Mg2Cd2STe3(010) [Cm], 6.7 Å slab by PBEsol → valence band maximum below the vacuum level 5.56 eV
PbBiO2F(001) [P2_1/m], 14.4 Å slab by r2SCAN+rVV10 → valence band maximum below the vacuum level 5.04 eV
InGa3Se3S, point defect Zn_{Ga} (next to 1 In, 1 S and 2 Se) in a sheet, 1 out of 12 by optPBE-vdW (remark: doubtful) → valence band maximum below the vacuum level 5.74 eV
Pb4SnSe5 [C2/m], (100) surface, 6.2 Å film by r2SCAN+rVV10 → valence band maximum below the vacuum level 4.49 eV
SiSbTe3 [R-3], ultrathin sheet, 2 ML by optPBE-vdW → valence band maximum below the vacuum level 5.11 eV
wurtzite boron phosphide(10-10) [P6_3mc], 13.8 Å slab by LDA → valence band maximum below the vacuum level 5.15 eV
BaPdS2, (110)-oriented slab, approx. thickness 11 Å, Sr instead of the outermost Ba by WC → valence band maximum below the vacuum level 3.69 eV
LaInO3 (lanthanum indate) [P2_1/m], (010)-oriented surface, 6.1 Å slab by r2SCAN → valence band maximum below the vacuum level 5.28 eV
KAuBr3(100) [C2/m], 10.8 Å slab by optB88-vdW → valence band maximum below the vacuum level 5.75 eV
La2YCu3O6(110) [C2/m], 10.8 Å slab by PBEsol → valence band maximum below the vacuum level 3.87 eV
BaAgBi(100) [P4/nmm], 5.0 Å slab by HISS+SOC → valence band maximum below the vacuum level 2.66 eV
K3VO4 [I-42m], (100) surface, 5.6 Å film by BLYP → valence band maximum below the vacuum level 3.14 eV
YCuS2 [Pnma], (100) surface, 19.9 Å film by SOGGA → valence band maximum below the vacuum level 5.38 eV
K2MgH4(001) [I4/mmm], 13.4 Å slab by HSEsol → valence band maximum below the vacuum level 4.20 eV
Na2MgSnSe4(100) [I-4], 10.3 Å slab by HSE06 → valence band maximum below the vacuum level 6.48 eV
LiAgC2(11-20) [P-6m2], 7.5 Å slab by HSE06 → valence band maximum below the vacuum level 7.32 eV
Bi2Se2Te [R3m], ultrathin sheet, 1-layer by TASK (remark: doubtful) → valence band maximum below the vacuum level 5.62 eV
InSbSe [Pm], sheet, 2 layers by rVV10 (remark: doubtful) → valence band maximum below the vacuum level 4.65 eV
Cr2AgS4(001) [C2/m], 10.5 Å slab by HSE06 → valence band maximum below the vacuum level 5.38 eV
BaAl2Te4(101) [P4/nbm], 7.8 Å slab by PBEsol → valence band maximum below the vacuum level 5.25 eV
FrLiMgTe2(100) [I-4m2], 11.5 Å slab by PBEsol (remark: doubtful: the cells may differ in a second way, such as a distortion that only some of them made, so their differences needn't come from the stated change) → valence band maximum below the vacuum level 4.47 eV
LiBaGaP2(100) [C2/m], 10.8 Å slab by PBEsol → valence band maximum below the vacuum level 3.30 eV
InGaTe3(100) [C2], 6.4 Å slab by r2SCAN → valence band maximum below the vacuum level 5.54 eV
MgPbSe2(100) [C2/m], 4.0 Å slab by PBEsol → valence band maximum below the vacuum level 4.80 eV
Ba3Sc2Bi4(010) [C2/m], 9.9 Å slab by r2SCAN → valence band maximum below the vacuum level 3.62 eV
Cd2HgS3(11-20) [P3m1], 4.1 Å slab by PBE0@PBE → valence band maximum below the vacuum level 6.82 eV
InAl3As3Sb(010) [Cm], 4.2 Å slab by PBEsol → valence band maximum below the vacuum level 5.40 eV
AgBiSF2(100) [Cmcm], 7.6 Å slab by HSE03 → valence band maximum below the vacuum level 6.80 eV
ZrSn2S6 [P-31m], ultrathin sheet, 2 ML by mTASK → valence band maximum below the vacuum level 7.30 eV
Sr2AsCl(11-20) [R-3m], 4.5 Å slab by LDA → valence band maximum below the vacuum level 3.36 eV
Bi2Sb2Se3Te3, sheet by HSE06 → valence band maximum below the vacuum level 5.72 eV
CsZnAs [P-6m2], (11-20) surface, 10.6 Å film by r2SCAN → valence band maximum below the vacuum level 3.40 eV